First-principles data

At the RPBE level, P on Ge's site next to interstitial H in diamond-cubic Ge in Fd-3m (at the measured lattice, charge 0, C3v symmetry, local vibrational mode: the highest of 4, mainly a stretch of Ge-H) (remark: the structure may be metastable in r2SCAN) shows an ω_harm (64-site cell, 1 k-point) of 1611 1/cm. According to HISS, an O vacancy with added S near the interface of amorphous Al2O3 on amorphous InGa3Zn2O8 (0.7 Å into the amorphous Al2O3 from interface 1) (remark: one site in one model; a lower structure may be missing; not checked against measurements) has a detachment energy of sulfur as a free atom when the Fermi level lies at the conduction band edge of amorphous InGa₃Zn₂O₈ of 3.80 eV. At the HSE06-D3(BJ)//r2SCAN+rVV10 with a CCSD(T) cluster correction level, the etch step (*Si)SiHF2 + HCl(g) → *SiH + SiHClF2(g) (HCl breaking the last Si-Si back bond) on Si(111) with a monolayer of H (one on each outermost Si atom) (simulation box with 1.15 nm² in-plane area) (remark: r2SCAN+rVV10 missed its lab check on barriers) shows an E_act (adsorbed reactants → TS) of 1.74 eV, a transition-state energy relative to the separated reactants of 1.54 eV and a transition-state energy relative to the adsorbed products of 2.57 eV. At the r2SCAN+rVV10 on rescaled rev-vdW-DF2 geometries level, one Ag atom replacing one Si atom 4.5 Å under the Si-terminated (111) face of CoSi₂ (remark: the same calculation in rev-vdW-DF2 missed its lab check on pure metals; the thin clean slab is slightly more stable with its upper planes slid) shows a substitution energy of Ag for Si relative to bulk Ag and bulk Si of 2.55 eV and a seg. energy (ref. like site at depth 6.1 Å, negative favors this site) of 0.01 eV.